DFT results

compound	system	method	remark	transition-state energy relative to the adsorbed reactant [eV]
CHCHCHCC* dissociation to CHCHCH* + C2* on CoSi2(111)-Si	-	r2SCAN+rVV10//rev-vdW-DF2	the same calculation in rev-vdW-DF2 missed its lab check	1.24
Al–acac bond cleavage (Al(acac)* → Al* + acac*) on the Co(0001) facet	acac: acetylacetonate	optB88-vdW//rev-vdW-DF2	the same calculation in rev-vdW-DF2 missed its lab check; the barrier may be far too high, as the path may not begin at the reactant's lowest pose	1.75